According to r2SCAN+rVV10, the band of the up-and-down vibration of H bonded to three Mo (mixed with the in-plane vibration of H bonded to three Mo; one mode per cell) at the reacting site after the step SiH4 → SiH3* + H* on bare Mo(110) (1.1 nm² cell) (remark: the product may have lower forms) has a share of the assigned vibration in the band of 63 %.

At the harmonic transition-state theory on RPBE//rev-vdW-DF2 level, the reaction Ti(cyclo[CCHCHCHCHCH])(C6H6)* → Ti(C6H6)* + cyclo[CCHCHCHCHCH]* on Si/Ti-terminated C54-TiSi2(131) (axes a < b < c) shows a log10 of the rate constant of the forward reaction in s⁻¹ at 200 °C of 5.4, a log10 of the rate constant of the forward reaction in s⁻¹ at 300 °C of 6.7, a log10 of the rate constant of the forward reaction in s⁻¹ at 400 °C of 7.6 and a log10 of the reverse reaction rate per site in s⁻¹ at unit coverages and 300 °C of 6.9.

At the HSE06 ΔSCF on r2SCAN+rVV10 geometries level, a surface In atom (bonded to 3 P, and to O of the adsorbate; 0.2 Å below the adsorbate-free surface's top heavy atom) beside the adsorbed product of the step H2O → OH* + H* (H2O dissociates at a bond to H) on clean InP(110) surface (coverage = 0.68/nm2) (remark: its lab check passed, but had no case like this; the product may have lower forms) shows a XPS chemical shift of In 3d5/2 from the substrate component of -0.33 eV.

At the harmonic transition-state theory on RPBE//rev-vdW-DF2 level, the reaction Al(C2H5)(EtCp)* → Al(C2H5)* + (EtCp)* on Al-terminated Ni2Al3(10-11) (remark: an adsorbate's ring lies on the surface, and has nearly left its metal; the saddle has no imaginary mode on a rigid slab; the barrier may be too low, as DFT didn't follow the whole path) shows a log10 of the rate constant of the forward reaction in s⁻¹ at 200 °C of 12.6, a log10 of the rate constant of the forward reaction in s⁻¹ at 300 °C of 12.6 and a log10 of the rate constant of the forward reaction in s⁻¹ at 400 °C of 12.6.